Computed values

Crystal, Space group, Case, Method, Remark, Result
TaMoSe4, C2/m, "sheet, 1 layer", r²SCAN+rVV10, -, density of states within about 0.2 eV of the Fermi energy 0.557 states/eV per atom
TiIrO4, Cmmm, "(010) surface, 9.8 Å film", PW91, -, density of states within about 0.2 eV of the Fermi energy 0.508 states/eV per atom
Ag2CoSn, F-43m, "(110) surface, 6.7 Å film", GGA-PBEsol, -, density of states within about 0.2 eV of the Fermi energy 0.982 states/eV per atom; spin polarization near the Fermi level -58.10 %; largest local magnetic moment (spin contribution) 1.123 Bohr magnetons
PbSiGe2, "R3m, no. 160", -, GGA-PBE, -, density of states within about 0.2 eV of the Fermi energy 0.163 states/eV per atom; average electron speed at the Fermi level 6.118 10⁵ m/s
Au, -, "(311) film, about 12 Å thick, with Fe for the outermost Au", GGA-PBEsol, -, density of states within about 0.2 eV of the Fermi energy 0.812 states/eV per atom; spin polarization near the Fermi level -54.93 %; largest local magnetic moment (spin contribution) 3.079 Bohr magnetons
rutile VO2 (100), -, film thickness 11.4 Å, DFT-LDA, doubtful, density of states within about 0.2 eV of the Fermi energy 0.673 states/eV per atom
anti-CdI2-type Ti2O, P-3m1, "(10-10) surface, 5.2 Å film", GGA-PBE, -, density of states within about 0.2 eV of the Fermi energy 1.688 states/eV per atom
FePtNi2, "Pmmm, no. 47", -, DFT-LDA, doubtful, density of states within about 0.2 eV of the Fermi energy 1.195 states/eV per atom
Co2Sb (100), "P4/nmm, no. 129", film thickness 9.3 Å, GGA-PBEsol, -, density of states within about 0.2 eV of the Fermi energy 1.326 states/eV per atom; spin polarization near the Fermi level -46.44 %; largest local magnetic moment (spin contribution) 1.533 Bohr magnetons
α-MoSi2 (001), -, film thickness 15.6 Å, DFT-LDA, -, density of states within about 0.2 eV of the Fermi energy 0.251 states/eV per atom
PtNiGe2, -, "(010) film, about 11 Å thick (on the ordered crystal's own axes), with Si for the outermost Ge", GGA-PBE, -, density of states within about 0.2 eV of the Fermi energy 0.403 states/eV per atom
TiTaNbC3 (110), "I4mm, no. 107", film thickness 4.4 Å, GGA-PBE, -, density of states within about 0.2 eV of the Fermi energy 0.394 states/eV per atom
TiIrSi2, Pmc21, -, GGA-PBEsol, -, density of states within about 0.2 eV of the Fermi energy 0.609 states/eV per atom
Zr3CN2 (10-10), "P-3m1, no. 164", film thickness 5.6 Å, GGA-PBEsol, -, density of states within about 0.2 eV of the Fermi energy 0.509 states/eV per atom
WMoTe4, "Pm, no. 6", "two-dimensional (2D) nanosheet, 1-layer", DFT-LDA, -, density of states within about 0.2 eV of the Fermi energy 0.202 states/eV per atom
LaAu (110), "Pm-3m, no. 221", film thickness 15.8 Å, GGA-PBEsol, -, density of states within about 0.2 eV of the Fermi energy 0.958 states/eV per atom
RuFe, -, "(110) slab, about 8 Å thick, with rhodium in place of the outermost ruthenium", PBE+rVV10L, -, density of states within about 0.2 eV of the Fermi energy 1.493 states/eV per atom; spin polarization near the Fermi level 11.05 %; largest local magnetic moment (spin contribution) 3.082 Bohr magnetons
TiVSi2, Immm, -, GGA-PBEsol, -, density of states within about 0.2 eV of the Fermi energy 0.624 states/eV per atom; average electron speed at the Fermi level 4.136 10⁵ m/s
CdO, Fm-3m, "(001) surface, 4.7 Å film", DFT-LDA, -, density of states within about 0.2 eV of the Fermi energy 0.137 states/eV per atom
CrAlB3, Cm, "(010) surface, 8.8 Å film", DFT-LDA, doubtful, density of states within about 0.2 eV of the Fermi energy 0.406 states/eV per atom
PdAuSn8, C222, "(010) surface, 11.5 Å film", r²SCAN, -, density of states within about 0.2 eV of the Fermi energy 0.405 states/eV per atom
Ge3C, R3m, -, r²SCAN, -, density of states within about 0.2 eV of the Fermi energy 0.134 states/eV per atom
CGeSi4, Imm2, -, GGA-PBE, doubtful, density of states within about 0.2 eV of the Fermi energy 0.070 states/eV per atom
TiVSi4 (001), "P2/c, no. 13", film thickness 6.1 Å, revPBE, -, density of states within about 0.2 eV of the Fermi energy 0.613 states/eV per atom; spin polarization near the Fermi level 15.40 %; largest local magnetic moment (spin contribution) 1.360 Bohr magnetons